r2SCAN-D4/SMD//B3LYP-D4 with 12 explicit outer waters predicts that the aqueous equilibrium [Zr(OH)4(H2O)2] + C6H6O ⇌ [Zr(C6H5O)(OH)3(H2O)2] + H2O (ligand, in any protonation state: phenolate) (remark: not checked against measurements, and ωB97M-V/SMD's mean absolute error on binding constants is 2.5 log units) has a log10(Keq) at T = 25 °C of 2.6.

r2SCAN-D4/SMD//B3LYP-D4 with 12 explicit outer waters predicts that the aqueous speciation reaction [MoO(OH)3(H2O)] + C5H8O2 = [MoO(C5H7O2)(OH)2(H2O)] + H2O (ligand, in any protonation state: acetylacetonate) (remark: not checked against measurements, and ωB97M-V/SMD's mean absolute error on binding constants is 2.5 log units) has a log10(Keq) at T = 25 °C of 6.0.

PBE0-D3(BJ)/SMD//B3LYP-D4 with 12 explicit outer waters gives the reaction [MoO4]²⁻ + H3PO4 ⇌ [MoO3(HPO4)]²⁻ + H2O in aqueous solution (ligand, in any protonation state: phosphate) (remark: not checked against measurements, and ωB97M-V/SMD's mean absolute error on binding constants is 2.5 log units) a log10(Keq) at T = 25 °C of 2.0.

r2SCAN-D4/SMD//B3LYP-D4 with no outer waters gives the aqueous speciation reaction [Ru(OH)4(H2O)2] + C2H4O2 = [Ru(C2H3O2)(OH)3(H2O)2] + H2O (ligand, in any protonation state: acetate) (remark: not checked against measurements, and ωB97M-V/SMD's mean absolute error on binding constants is 9.3 log units) a log10(Keq) at T = 25 °C of 5.3.

r2SCAN-D4/SMD//B3LYP-D4 with no outer waters gives the aqueous equilibrium [Ge(HPO4)(OH)3]⁻ + H3PO4 ⇌ [Ge(H2PO4)2(OH)3]⁻ (ligand, in any protonation state: phosphate) (remark: not checked against measurements, and ωB97M-V/SMD's mean absolute error on binding constants is 9.3 log units) a log10(Keq) at T = 25 °C of 4.3.

PBE0-D3(BJ)/SMD//B3LYP-D4 with 12 explicit outer waters predicts that the reaction [Hf(OH)6]²⁻ + C2H4O3 ⇌ [Hf(C2H2O3)(OH)4]²⁻ + 2 H2O in aqueous solution (ligand, in any protonation state: glycolate) (remark: not checked against measurements, and ωB97M-V/SMD's mean absolute error on binding constants is 2.5 log units; a structure keeps a stray imaginary mode) has a log10(Keq) at T = 25 °C of 11.6.

ωB97M-V/C-PCM//B3LYP-D4 with no outer waters predicts that aqueous [Sb(OH)6]⁻ + C6H6O2 ⇌ [Sb(C6H4O2)(OH)4]⁻ + 2 H2O (ligand, in any protonation state: catecholate) (remark: not checked against measurements, and ωB97M-V/SMD's mean absolute error on binding constants is 9.3 log units) has a log10(Keq) at T = 25 °C of 7.8.

ωB97M-V/C-PCM//B3LYP-D4 with no outer waters gives the reaction [TiO(C3H2O4)(OH)2]²⁻ + C3H4O4 ⇌ [Ti(C3H2O4)2(OH)2]²⁻ + H2O in aqueous solution (ligand, in any protonation state: malonate) (remark: not checked against measurements, and ωB97M-V/SMD's mean absolute error on binding constants is 9.3 log units) a log10(Keq) at T = 25 °C of 15.8.

DLPNO-CCSD(T)/CBS//B3LYP-D4 plus ωB97M-V/SMD solvation with no outer waters gives the aqueous equilibrium [Ge(OH)6]²⁻ + C3H6O3 ⇌ [Ge(C3H4O3)(OH)4]²⁻ + 2 H2O (ligand, in any protonation state: L-lactate) (remark: not checked against measurements, and ωB97M-V/SMD's mean absolute error on binding constants is 9.3 log units) a log10(Keq) at T = 25 °C of 15.5.

ωB97M-V/SMD//B3LYP-D4 with no outer waters gives the reaction [Ti(C5H7O2)(OH)(H2O)3]²⁺ + C5H8O2 ⇌ [Ti(C5H7O2)2(H2O)2]²⁺ + 2 H2O in aqueous solution (ligand, in any protonation state: acetylacetonate) (remark: not checked against measurements, and ωB97M-V/SMD's mean absolute error on binding constants is 9.3 log units) a log10(Keq) at T = 25 °C of 1.0 and a standard free energy of reaction (ΔG°_r, 25 °C) of -5.5 kJ/mol.

ωB97M-V/C-PCM//B3LYP-D4 with no outer waters predicts that the solution-phase reaction [WO3(OH)]⁻ + C2H5NO2 ⇌ [WO2(C2H4NO2)(OH)2]⁻ in water (ligand, in any protonation state: acetohydroxamate) (remark: not checked against measurements, and ωB97M-V/SMD's mean absolute error on binding constants is 9.3 log units) has a log10(Keq) at T = 25 °C of 5.4.